Simulation summary

a-InGaZnO (In:Ga:Zn = 1:2:1), O atom (bonded to 1 In, 1 Ga and 1 Zn; 3.09 Å from the defect) at an O vacancy (charge 0; the missing O was bonded to 1 In, 1 Ga and 1 Zn; nearest metals In at 1.3 Å, Ga at 1.7 Å, Zn at 3.2 Å, In at 3.4 Å and Zn at 3.5 Å) by LAK on r2SCAN geometries (remark: such values missed their lab check; a learned potential made the glass; includes a lasting rearrangement of the glass) -> ¹⁷O quadrupolar coupling constant C_Q 4.20 MHz
amorphous In-Ga-Zn oxide (In:Ga:Zn = 2:3:1), O atom (bonded to 1 In and 2 Ga at 1.82 to 2.11 Å), defect-free, quenched sample 4 by LAK on r2SCAN geometries (remark: such values missed their lab check; a learned potential made the glass) -> ¹⁷O quadrupolar coupling constant C_Q 4.28 MHz
RhAl (No. 221), Mo diffusion by exchange with a vacancy, on Al's site, paired with a vacancy of Al by PBEsol on r2SCAN geometries (remark: not checked against measurements; activation energies built on it missed their lab check) -> migration barrier in all three dimensions 3.08 eV, E_saddle,max (solute hops) − E_min (solute–vacancy pair) 3.08 eV
low-density amorphous InGaZnO4 (5.53 g/cm³), O atom (neighbours Ga at 1.79 Å (which has 4 O), Zn at 2.02 Å (4 O), In at 2.10 Å (6 O)), defect-free, quenched sample 8, 1 eV broadening, energy scale calibrated to ZnO's measured peak by r2SCAN with a full core hole (remark: such values missed their lab check; a learned potential made the glass) -> oxygen K-edge XAS onset (0.25 Mb cross-section threshold) 532.14 eV, center of gravity of the O K-edge absorption from 528 to 548 eV 538.53 eV, E_peak (O K-edge XAS, peak 1 of 3) 534.2 eV, O K-edge XAS peak position (peak 2 of 3) 539.0 eV, photon energy at the 3rd of 3 O K-edge absorption maxima 545.6 eV
hydroxylated m-ZrO2(001) with 7.5 bridging OH per nm², etch step HCl(g) → Cl (on 1 Zr) + H (on 1 O) (HCl splitting its H-Cl bond, starting over Zr and O), 1.07 nm² cell by rev-vdW-DF2//r2SCAN+rVV10 (remark: not checked against measurements) -> ΔE_rxn from isolated reactants to product -1.32 eV
zinc-blende GaAs (F-43m), Si on Ga's site next to a vacancy of As, charge +1, spin 1/2, about Cs symmetry, nucleus: As with 4 Ga at 2.44 to 2.50 Å, 6.13 Å from the atom with the most spin, mean of 2 alike by r2SCAN on HSE06 geometries (remark: this charge is never the stable one; the isotropic part lacks core polarization; in a test radical the isotropic part was over 25% off the all-electron value) -> ⁷⁵As isotropic hyperfine coupling constant a_iso 70.5 MHz, axial hyperfine interaction parameter b for ⁷⁵As (where A∥ = a + 2b) 11.3 MHz
InMe3 adsorbed on fluorinated MgO(111), with 13.1 bridging F per nm², coverage 1.09 per nm², intact by r2SCAN+rVV10 (remark: not checked against measurements) -> E_ads (negative for stable adsorption) -0.47 eV
*SiBr2N(CH3)2 → *N(CH3)2 + *SiBr2 on the Si-terminated (110) facet of Mo5Si3 by harmonic transition-state theory on optB88-vdW//rev-vdW-DF2 (remark: the same calculation in rev-vdW-DF2 missed its lab check on barriers) -> log10(k1/s⁻¹), forward step, T = 200 °C 8.1, log10(k1/s⁻¹), forward step, T = 300 °C 9.1, log10(k1/s⁻¹), forward step, T = 400 °C 9.8, log10 of the site-normalized backward rate constant in s⁻¹ at unit coverages, 300 °C 3.0
vacuum-separated HfO2 (011) slab containing 8 cation planes and constructed from the non-centrosymmetric orthorhombic structure (space group Pca2_1), polar axis c, with 1 HF taken up on each face per 37 Å² cell by r2SCAN+rVV10 (remark: not checked against measurements; includes the effect of the field from its faces' net charge; the bare film is only metastable; it may have no barrier to the lower form; only metastable) -> E_ads per HF on the clean slab (negative if exothermic) -2.709 eV
α-quartz SiO2 (P3221), Mg on Si's site next to interstitial Cu, charge +2, spin 3/2, about C1 symmetry by r2SCAN on HSE06 geometries -> total copper spin population 0.69 electrons, total magnesium spin population 0.00 electrons, total oxygen spin population 2.34 electrons, total silicon spin population -0.03 electrons
adsorbate-free Mo(110), surface Mo atom (bonded to 10 Mo, and to Si of the adsorbate; level with the adsorbate-free surface's top heavy atom) beside intact adsorbed SiCl2, coverage 0.89 per nm² by r2SCAN+rVV10 (remark: at best metastable, as a reacted form is lower) -> minimum Mo–Mo bond length 2.68 Å, maximum bond distance r_max(Mo–Mo) 3.23 Å, surface–adsorbate Mo–Si bond length 2.40 Å
NH3-aided aqueous reaction of water with the InP model cluster In(OH)2(H2O)-PH2 that breaks the In–P bond, 3 further explicit waters, etchant at 1 mol/L, hydrolysis by LC-ωPBE-D3(BJ)/SMD//B3LYP-D4 (remark: this method missed its lab check; the metal has fewer neighbors than in many solids, so may react far more easily than its film; the metal may hold too few waters; ωB97M-V's barriers on metals are below measured ones) -> Gibbs free energy of activation ΔG‡ at 25 °C for the greatest climb from the reactants or any previously reached minimum (whether or not on the path) 85.5 kJ/mol, log10 of the per-bond transition state theory rate in s⁻¹ at 25 °C in 1 M etchant -2.2
thermal ALD of TiSi on Si-terminated TiSi(210) (axes b < c < a) from Ti(N(CH3)2)3Cp, then SiCl4, then H2, doses: 10 Pa for 2 s then 100 Pa for 10 s then 100 Pa for 10 s, with 5 s purges by a mean-field microkinetic model on r2SCAN+rVV10//rev-vdW-DF2 (worse than guessing on published processes) (remark: this model missed its lab check; the model has no sink for the precursor's carbon, so any that stays limits growth; some by-products' volatility is assumed; no growth of TiSi, with solid TiN favoured; that may be false, as this functional puts deposition too far uphill) -> net growth per cycle (GPC) of Si at 100 °C 0.00 atoms/nm², net growth per cycle (GPC) of Ti at 100 °C 0.00 atoms/nm², net growth per cycle (GPC) of Si at 200 °C 0.00 atoms/nm², net growth per cycle (GPC) of Ti at 200 °C 0.00 atoms/nm²
free-standing (110) slab of zinc blende (F-43m) GaN, 10 cation layers thick, indexed on a 4.5 × 4.5 × 4.5 Å cell, 2×2 cell, with 3 HF taken up on each face per 57 Å² cell by r2SCAN+rVV10 (remark: not checked against measurements; sensitive to the arrangement of H; the k-mesh can miss a band edge) -> average ionization potential of the two surfaces 7.11 eV, electron affinity averaged over both surfaces 5.14 eV, theoretical band-gap energy (counting any surface states) 1.96 eV
Mo at the Σ9 (114)[1-10] symmetric tilt boundary in face-centred cubic Rh, substituting for Rh, 3.26 solute atoms per nm² by LAK + Landauer transport (remark: the same calculation in r2SCAN missed its lab check on pure metals' clean boundaries; may not be converged) -> solute-induced increase in specific grain boundary resistance 0.075 fΩ m², ASR (area-specific resistance) 0.474 fΩ m², 1 − T̄ (T̄ = mean electron transmission probability) 53.1 %, Landauer conductance per unit area 1.120 ×10¹⁵ S/m²
Co (No. 225), interstitial O paired with F sitting off-centre in the Co vacancy, 108-site supercell, 3.79 Å apart, sharing 1 host neighbour, F beside 4 Co, O beside 6 Co by RPBE on rescaled r2SCAN geometries (remark: not checked against measurements; may include binding to the vacancy beside F; the interaction reaches far, so further shells and periodic images may matter) -> binding energy of the complex (positive if association is favoured) -0.052 eV
bare Ti(0001) substrate, ordered monolayer of the thiol C18H38S (R-SH → RS* + ½ H2, R = octadecyl), 4.49 molecules per nm², 1 per cell by rev-vdW-DF2 (remark: not checked against measurements; r2SCAN+rVV10's magnetism here may be an artefact; without spin, though the layer may be magnetic) -> ΔE_rxn per molecule (vs uncoated surface + gas, negative if favourable) -4.19 eV, ΔE_rxn per unit area (vs uncoated surface + gas, negative if exothermic) -18.8 eV/nm²
MoP (No. 187), Zr substitutional on Mo (Zr(Mo)) by r²SCAN -> net Bader charge of zirconium 1.58 e, magnetic moment on the Zr atom 0 μB, defect relaxation volume 7.5 Å3, shortest zirconium-phosphorus distance 2.54 Å, shortest zirconium-molybdenum distance 3.20 Å
the reaction AlI* → Al* + I* on Al/Co-terminated CoAl(110) precovered with 5.5 P per nm², 0.91 nm² cell by rev-vdW-DF2 (remark: this method missed its lab check on clean surfaces' barriers) -> reverse activation energy relative to the separately adsorbed products 0.41 eV, transition-state energy referenced to the vapor-phase reactant -1.80 eV
gas-phase MoO2Br2 + In(CH3)3 ligand-exchange product complex before dissociation into MoO2(CH3)Br and In(CH3)2Br, singlet by r2SCAN-D4//ωB97X-D3(BJ) (remark: not checked against measurements) -> relative enthalpy ΔH at 298 K (isolated reactants taken as zero) -111.6 kJ/mol
HfZrO4 (Pc), vacancy of O next to interstitial H, on the O site with 2 Hf + 1 Zr neighbours at a mean 2.11 Å, net spin 1 μB at charge +2 and 0 μB at charge +1, in a metastable form at charge +1 by HSE06 + one-dimensional multiphonon theory (remark: one charge is never the lowest (negative U); the pair isn't bound at some charges; other routes probably dominate; near or past the s-wave limit, so it only shows fast capture; such values missed their lab check badly, and real capture can be far faster) -> electron capture cross-section σn at room temperature via direct multiphonon emission, defect charge q = +2 before capture 8.9e-15 cm², electron capture cross-section σn at 150 K via direct multiphonon emission, defect charge q = +2 before capture 8.5e-15 cm², electron capture cross-section σn at 450 K via direct multiphonon emission, defect charge q = +2 before capture 1.1e-14 cm², electron capture coefficient Cn at room temperature by direct multiphonon capture, initial charge state +2 7.7e-08 cm³/s, Ea of the electron capture cross section around 300 K, defect initially in charge state +2 0.01 eV
SnSSe/SnSe2 heterobilayer (SnSSe on top, ordered Se-Sn-S from the bottom) under interlayer sliding from AbC AcB to AbC BaC stacking, sites lettered from the bottom, anions in capitals, strained to a common lattice by rev-vdW-DF2 (remark: not checked against measurements; sensitive to the choice of valence shells) -> interlayer binding energy in AbC AcB stacking 18.74 meV Å⁻², sliding energy barrier from AbC AcB stacking 27.09 meV per unit cell, sliding barrier per unit area out of AbC AcB stacking 2.170 meV Å⁻², sliding energy barrier from AbC BaC stacking 19.68 meV per unit cell, peak interlayer shear stress out of AbC AcB stacking 469 MPa
antiparallel bilayer of H-WTe2 on HfS2 in AbC AcA stacking, sites lettered from the bottom, anions in capitals, strained to a common lattice by optB86b-vdW (remark: not checked against measurements; rough, as the gap is nearly or fully closed; sensitive to the choice of valence shells) -> interlayer spacing d (between the facing atomic planes) 3.163 Å
a-InGaZnO (In:Ga:Zn = 1:1:4), O atom (bonded to 1 In, 1 Ga and 1 Zn; to 1 In, 1 Ga and 2 Zn without the defect; 3.20 Å from the defect) at interstitial H (charge -1; as a hydroxyl; nearest metals Zn at 2.3 Å, Zn at 2.5 Å, Zn at 2.5 Å, Zn at 2.6 Å and Ga at 2.9 Å) by r²SCAN (remark: not checked against measurements; a learned potential made the glass; it may ionize in a larger cell; metals trap two of the electrons, and in HSE06 such forms are almost never as stable as charge +1; includes a lasting rearrangement of the glass; without the cell's charged background, about 0.2 eV higher per unit of positive charge; with the core hole its sign may differ) -> O 1s binding energy shift without final-state effects, relative to the O average in the defect-free film -0.24 eV, defect-induced initial-state shift in the O 1s binding energy of the same atom -0.62 eV